Calculated properties

According to GGA-PBEsol, Fr2CsH3 (space group I4/mmm) has a computed smallest direct gap of 1.743 eV.
At the HSE06 level, Mn4Pt3Ni (space group P4/mmm) shows a volume of 15 Å³/atom.